Simulation summary

SOGGA run on MgScIrNi (F4̄3m, no. 216) finished: lowest q = 0 optical phonon frequency ν_opt (minus sign if imaginary) = 144.7 cm⁻¹
MACE-MPA-0 (machine-learned potential) run on SrGaN (P4/nmm, no. 129) finished: elastic constant C44 = 13.68 GPa, Poisson's ratio νH in the Hill approximation = 0.304, polycrystalline longitudinal elastic wave velocity vl = 4.140 km/s, polycrystalline transverse sound velocity = 2.197 km/s, ΘD (elastic) = 272.5 K
r2SCAN run on TaWMo₂N₄ (P3̄m1, no. 164), at 6 GPa finished: a = 2.838 Å, c lattice constant = 11.51 Å, density = 12.68 g cm⁻³, average nearest-neighbor distance ⟨dNN⟩ = 2.162 Å, minimum first-shell distance around Ta = 2.234 Å, d_max from Ta to its first coordination shell = 2.234 Å
PET-OMAD-S (machine-learned potential) run on GaAl₄As₃Sb₂ (R3m, no. 160) finished: formation enthalpy = -0.3 eV atom⁻¹
r2SCAN run on BeZn₂SeTe₂ (P6₃mc, no. 186), on the lattice of BeZn2STe2 finished: average nearest-neighbor distance ⟨dNN⟩ = 2.408 Å, mean first-shell distance at the Se site = 2.211 Å
PET-MAD-S 1.6 (machine-learned potential) run on ZnCdI₄ (P222₁, no. 17) finished: VRH shear modulus G = 5.41 GPa, isotropic Young's modulus in the Voigt–Reuss–Hill (VRH) scheme = 13.46 GPa, Poisson's ratio νH in the Hill approximation = 0.244, polycrystalline longitudinal elastic wave velocity vl = 1.848 km/s, polycrystalline transverse sound velocity = 1.076 km/s, ΘD (elastic) = 103.4 K
HISS run on In₃AlN₃P (P3m1, no. 156) finished: calculated band gap = 0.3 eV
B1WC run on In3Al3P2As4 (P3m1) finished: cell volume per atom = 24 Å^3/atom
HISS+SOC run on RbTe (Pbam, no. 55) finished: calculated minimum direct band gap = 1.910 eV
PET-OMAD-S (machine-learned potential) run on Mg₃Hf₂Zr₄In₃ (P1̄, no. 2) finished: VRH shear modulus G = 34.99 GPa, isotropic Young's modulus in the Voigt–Reuss–Hill (VRH) scheme = 91.92 GPa, frequency of the highest optical mode at Γ in the computed cell = 267.7 cm⁻¹, alloy formation enthalpy from the P4/mmm parent compounds MgZr₂In and MgHf₂In = -1.849 meV/atom, Poisson's ratio νH in the Hill approximation = 0.314, polycrystalline longitudinal elastic wave velocity vl = 4.135 km/s
r2SCAN+rVV10 run on RuNiAgAl2 (I4mm), +2.25% biaxial strain in the (001) plane finished: cell volume per atom = 14 Å^3/atom
HSE06 run on AgAlSiS₄ (I4̄, no. 82) finished: calculated minimum direct band gap = 4.174 eV